DFT results

Sr2Fe2Ge2C in C2/m by DFT (r2SCAN) => elastic constant (C44) 39.9 GPa, elastic constant (C55) 29.8 GPa, elastic constant (C66) 41.6 GPa, elastic constant (C15) -10.0 GPa, elastic constant (C25) 11.5 GPa, elastic constant (C35) -24.6 GPa
tetragonal Ti<sub>4</sub>NiIr in P4/mmm by DFT (r2SCAN) => interband ε2 (0.5 eV) 43, interband ε2 (0.75 eV) 42, interband ε2 (1 eV) 44, interband ε2 (1.25 eV) 37, interband ε2 (1.5 eV) 32, interband ε2 (2 eV) 29
triclinic C<sub>14</sub>H<sub>14</sub>N<sub>2</sub>NiO<sub>5</sub>S<sub>2</sub> in P-1 by r²SCAN+rVV10 => gap slope with pressure -47.3 meV/GPa, theoretical gap slope with log volume 0.66 eV, theoretical least direct gap slope with log volume 0.56 eV, log moment slope with log volume 0.01, hydrostatic bulk modulus 13.9 GPa
cubic Fr<sub>2</sub>KYF<sub>6</sub> in Fm-3m by r²SCAN shifted to the HSE06 gap with spin–orbit coupling => onset of direct absorption at 10 per μm 9.07 eV, direct absorption at 589 nm 0.00 per μm, efficiency of an ideal solar cell 0.5 μm thick by direct absorption 0.0 %
tetragonal CaLaH<sub>5</sub> in I4<sub>1</sub>md by hybrid DFT (HSE06) => theoretical least direct gap 1.65 eV, theoretical band gap with spin-orbit coupling 1.65 eV
C14H18N4 in Pc by r²SCAN+rVV10 => electron mass (at 9° from c) 2.1 m_e, electron mass (at 9° from the normal to the bc plane) 8.3 m_e, electron mass (along b) 13 m_e
cubic YbSiO<sub>3</sub> in Pm-3m by DFT (r2SCAN) => colour CIELAB (L*) 44, colour CIELAB (a*) 0.00, colour CIELAB (b*) -2, colour CIELAB (C*) 2
orthorhombic Y<sub>3</sub>InAl in Cmcm by DFT (r2SCAN) => elastic constant (C11) 101 GPa, elastic constant (C12) 51.7 GPa, elastic constant (C13) 15.8 GPa, elastic constant (C22) 82.7 GPa, elastic constant (C23) 51.7 GPa, elastic constant (C33) 101 GPa
monoclinic BaSr<sub>2</sub>F<sub>8</sub> in Cm by DFT (r2SCAN) => electron mass (at 4° from a) 36 m_e, electron mass (along b) 36 m_e
BaMnSnS4 in Fdd2, 119Sn Mössbauer spectrum by r²SCAN+rVV10 => mean isomer shift against CaSnO3 or SnO2 1.33 mm/s
orthorhombic La<sub>4</sub>BiSe<sub>3</sub> in Pmmm by r²SCAN+rVV10 => interband ε2 (3 eV) 5.3, interband ε2 (5 eV) 8.4
tetragonal Sr<sub>2</sub>CaPd<sub>3</sub>Sb<sub>4</sub> in P-4m2 by r²SCAN+rVV10 => mean Bader basin volume (Sr) 20.3 Å³, mean Bader basin volume (Ca) 13.9 Å³, mean Bader basin volume (Pd) 24.6 Å³, mean Bader basin volume (Sb) 31.0 Å³